Calculated properties

| compound | system | functional | remark | result |
|---|---|---|---|---|
| decomposition of adsorbed RhCl(CO)₂ to adsorbed RhCl(CO) and adsorbed CO on Rh(211) with 7.5 preadsorbed O atoms per nm² | in-plane cell area 1.07 nm² | r2SCAN+rVV10//rev-vdW-DF2 | the same calculation in rev-vdW-DF2 missed its lab check on clean surfaces' barriers; the barrier may be too high, as the path starts above the reactants' lowest state; the layer rearranges into a higher form than its reference, and a lower one may exist; the slab's lower magnetic state isn't used | transition-state level on the energy profile, with the gas-phase reactant as zero -2.88 eV; transition-state energy relative to that on the clean surface, both referenced to the gas phase 1.99 eV |
| the reaction CH3CHCH2* → CH2CHCH2* + H* on Ir(211) precovered with 7.3 CO per nm² | 1.09 nm² cell | RPBE//rev-vdW-DF2 | the layer has a lower arrangement that the search missed; the barrier may be too high, as the path starts above the reactants' lowest state; the layer rearranges into a higher form than its reference, and a lower one may exist; any barrier to entering the layer is left out | transition-state level on the energy profile, with the gas-phase reactant as zero 0.52 eV |